DFT (LDA) run on beta-Co finished: magnetic moment per atom = 1.59 μB per atom; vs experimental value: saturation moment per atom 1.7 μB (close-packed cubic)